DFT results

Calculations on Y2ZrPd9 [P4/mmm] with DFT (r2SCAN) yield a cell volume per atom of 17 Å³/atom.

Calculations on Sr2TlNaCl6 [R3, #146] with r2SCAN+rVV10 shifted to the HSE06 gap yield an index of refraction at 589 nm for light polarized perpendicular to the c-axis of 1.73 and a c-axis refractive index at 589 nm of 1.71.

Calculations on TiLi2KCl6 [P-1, #2] with r2SCAN+U+rVV10 yield an effective mass of conduction electrons along a direction inclined 14° to the reciprocal lattice vector a* of 5.8 mₑ and an electron effective mass at 5° from the b axis of 6.0 mₑ.

Calculations on Rb2UO2S2 [C2/m] with r2SCAN+rVV10 shifted to the HSE06 gap yield an index of refraction at 589 nm along a principal axis tilted 18° from a of 1.95, a refractive index n for 589 nm light polarised at 12° to the c axis of 2.16 and a refractive index along the b axis at 589 nm of 2.47.